Simulation summary

1. Sr2NiRuZn6 in R-3m, 99Ru Mössbauer spectrum: DFT-r2SCAN Ru Mössbauer shift δ (w.r.t. Ru metal) -0.24 mm/s, e²qQ for Ru 0.17 mm/s, principal component of the electric field gradient at the ruthenium site 2.25 ×10²¹ V/m², asymmetry parameter η of the Ru EFG tensor 0.00